Within r²SCAN+U, AgMgCrF₆ (P3̄1c, no. 163) is found to have a mean Bader basin volume (Ag) of 20.2 Å³, a mean Bader basin volume (Mg) of 4.5 Å³, a mean Bader basin volume (Cr) of 7.5 Å³ and a mean Bader basin volume (F) of 14.7 Å³.
LuCdSn (I4/mmm) was studied in r²SCAN, where its mean Bader basin volume (Lu) equals 17.2 Å³, its mean Bader basin volume (Cd) equals 22.0 Å³ and its mean Bader basin volume (Sn) equals 33.5 Å³.
SmCr₂Si₂ (I4/mmm, no. 139) was studied in r²SCAN, where its mean Bader basin volume (Sm) equals 18.2 Å³, its mean Bader basin volume (Cr) equals 13.7 Å³ and its mean Bader basin volume (Si) equals 21.0 Å³.
Li₆Yb(BO₃)₃ (P2₁/c, no. 14) was studied in r²SCAN, where its mean Bader basin volume (Li) equals 3.0 Å³, its mean Bader basin volume (Yb) equals 11.9 Å³, its mean Bader basin volume (B) equals 1.6 Å³ and its mean Bader basin volume (O) equals 16.6 Å³.
Within r²SCAN, ReBe2 (P63/mmc) is found to have a mean Bader basin volume (Re) of 22.5 Å³ and a mean Bader basin volume (Be) of 2.1 Å³.
Within r²SCAN+rVV10, C₁₀H₁₈O₄Sn₂ (P1̄, no. 2) is found to have a mean Bader basin volume (Sn) of 16.3 Å³, a mean Bader basin volume (H) of 7.0 Å³, a mean Bader basin volume (C) of 11.1 Å³ and a mean Bader basin volume (O) of 16.7 Å³.
K₂LiTiP₂ (Ibam, no. 72) was studied in r²SCAN, where its mean Bader basin volume (K) equals 22.8 Å³, its mean Bader basin volume (Li) equals 3.9 Å³, its mean Bader basin volume (Ti) equals 12.1 Å³ and its mean Bader basin volume (P) equals 40.8 Å³.
Within r²SCAN, CaTi4S8 (C2/m) is found to have a mean Bader basin volume (Ca) of 14.2 Å³, a mean Bader basin volume (Ti) of 8.9 Å³ and a mean Bader basin volume (S) of 28.4 Å³.
Na8As2S (C2/m) was studied in r²SCAN, where its mean Bader basin volume (Na) equals 11.2 Å³, its mean Bader basin volume (As) equals 60.7 Å³ and its mean Bader basin volume (S) equals 49.8 Å³.
Within r²SCAN, BaSr₂Ag₂Sn₂ (R3̄m, no. 166) is found to have a mean Bader basin volume (Ba) of 30.6 Å³, a mean Bader basin volume (Sr) of 23.2 Å³, a mean Bader basin volume (Ag) of 31.6 Å³ and a mean Bader basin volume (Sn) of 44.2 Å³.
Within r²SCAN+rVV10, LaInGeSe₄ (P2₁, no. 4) is found to have a mean Bader basin volume (La) of 22.1 Å³, a mean Bader basin volume (In) of 28.7 Å³, a mean Bader basin volume (Ge) of 14.9 Å³ and a mean Bader basin volume (Se) of 33.3 Å³.
RbLiSr₂I₆ (R3, no. 146) was studied in r²SCAN+rVV10, where its mean Bader basin volume (Rb) equals 29.4 Å³, its mean Bader basin volume (Li) equals 4.6 Å³, its mean Bader basin volume (Sr) equals 20.8 Å³ and its mean Bader basin volume (I) equals 58.3 Å³.
Within r²SCAN+U, NaPu₄O₁₂ (P1̄, no. 2) is found to have a mean Bader basin volume (Na) of 8.4 Å³, a mean Bader basin volume (Pu) of 15.3 Å³ and a mean Bader basin volume (O) of 16.5 Å³.
MgZrPtCu (F4̄3m, no. 216) was studied in r²SCAN, where its mean Bader basin volume (Mg) equals 5.5 Å³, its mean Bader basin volume (Zr) equals 13.7 Å³, its mean Bader basin volume (Pt) equals 29.1 Å³ and its mean Bader basin volume (Cu) equals 18.5 Å³.
Within r²SCAN+rVV10, C₃H₁₁Br₃InNSi (P2₁/c, no. 14) is found to have a mean Bader basin volume (N) of 15.5 Å³, a mean Bader basin volume (H) of 6.5 Å³, a mean Bader basin volume (In) of 18.4 Å³, a mean Bader basin volume (Si) of 4.3 Å³, a mean Bader basin volume (C) of 14.7 Å³ and a mean Bader basin volume (Br) of 41.4 Å³.
C₆H₈O₄Zn (P2/c, no. 13) was studied in r²SCAN+rVV10, where its mean Bader basin volume (Zn) equals 10.6 Å³, its mean Bader basin volume (H) equals 6.6 Å³, its mean Bader basin volume (C) equals 7.3 Å³ and its mean Bader basin volume (O) equals 16.1 Å³.
Within r²SCAN, Sr₂Ag₂Ge (C2/m, no. 12) is found to have a mean Bader basin volume (Sr) of 22.0 Å³, a mean Bader basin volume (Ag) of 33.5 Å³ and a mean Bader basin volume (Ge) of 32.4 Å³.
YRhPtSi₂ (P4/nmm, no. 129) was studied in r²SCAN, where its mean Bader basin volume (Y) equals 14.6 Å³, its mean Bader basin volume (Rh) equals 19.6 Å³, its mean Bader basin volume (Pt) equals 25.5 Å³ and its mean Bader basin volume (Si) equals 12.0 Å³.
Within r²SCAN, CaHfSi₂O₇ (C2, no. 5) is found to have a mean Bader basin volume (Ca) of 12.1 Å³, a mean Bader basin volume (Hf) of 10.2 Å³, a mean Bader basin volume (Si) of 2.8 Å³ and a mean Bader basin volume (O) of 15.4 Å³.
Within r²SCAN, CsLu₂CuS₄ (Cmcm, no. 63) is found to have a mean Bader basin volume (Cs) of 31.6 Å³, a mean Bader basin volume (Lu) of 14.3 Å³, a mean Bader basin volume (Cu) of 13.0 Å³ and a mean Bader basin volume (S) of 28.2 Å³.
Within r²SCAN, NASICON-type Na₄Zr₂Ge₃O₁₂ is found to have a mean Bader basin volume (Na) of 9.4 Å³, a mean Bader basin volume (Zr) of 10.1 Å³, a mean Bader basin volume (Ge) of 8.1 Å³ and a mean Bader basin volume (O) of 17.4 Å³.
Y6RhAu5 (Immm) was studied in r²SCAN, where its mean Bader basin volume (Y) equals 15.4 Å³, its mean Bader basin volume (Rh) equals 28.6 Å³ and its mean Bader basin volume (Au) equals 29.9 Å³.
Ca3Pt2Ge2 (Pbcm) was studied in r²SCAN, where its mean Bader basin volume (Ca) equals 14.3 Å³, its mean Bader basin volume (Pt) equals 28.5 Å³ and its mean Bader basin volume (Ge) equals 26.8 Å³.
NpO₂(SeO₃) (P2₁/m, no. 11) was studied in r²SCAN+rVV10, where its mean Bader basin volume (Np) equals 14.3 Å³, its mean Bader basin volume (Se) equals 15.7 Å³ and its mean Bader basin volume (O) equals 14.4 Å³.